Calculated properties

1. fluorinated (001)-oriented m-HfO2 slab with 7.6 bridge-bonded F atoms per nm², C atom (bonded to 3 H and C) of intact adsorbed acetic acid, at a coverage of 0.95/nm²: r2SCAN+rVV10 (remark: one of several forms of this termination; the surface is metastable, as it has a lower form) bond length C-H 1.09 Å, bond length C-C 1.49 Å, height above the adsorbate-free surface's top heavy atom 3.1 Å
2. amorphous Al2O3 surface with F at an areal density of 7.2 atoms/nm², C atom (bonded to H and 2 C, and to Al of the surface) of intact adsorbed MgCp2, at a coverage of 0.90/nm²: r2SCAN+rVV10 (remark: one small patch, and a learned potential made the glass; the surface is metastable, as it has a lower form; partly dissociated, with a bond stretched by over 18%; a bond of the surface opens) bond length C-H 1.09 Å, shortest bond length C-C 1.43 Å, longest bond length C-C 1.45 Å, bond length C-Al (to the surface) 2.03 Å, height above the adsorbate-free surface's top heavy atom 0.7 Å
3. fluorinated wurtzite ZnO(10-10), with 11.9 F per nm², C atom (bonded to H and 2 C) of intact adsorbed acetylacetone (enol), coverage 0.75 per nm²: r2SCAN+rVV10 (remark: the surface is metastable, as it has a lower form; at best metastable, as a reacted form is lower; a bond of the surface opens) bond length C-H 1.08 Å, shortest bond length C-C 1.38 Å, longest bond length C-C 1.40 Å, height above the adsorbate-free surface's top heavy atom 2.2 Å
4. α-cristobalite SiO2(101) with 4.9 single silanols per nm², C atom (in C5H5Mn; bonded to H, 2 C and Mn; one of 5 alike) of the adsorbed product of the step O-H* + MnCp2 → O-Mn(C5H5)* + CpH, coverage 0.61 per nm²: r2SCAN+rVV10 (remark: the product may have lower forms) bond length C-H 1.08 Å, bond length C-C 1.42 Å, bond length C-Mn 2.37 Å, height above the adsorbate-free surface's top heavy atom 3.2 Å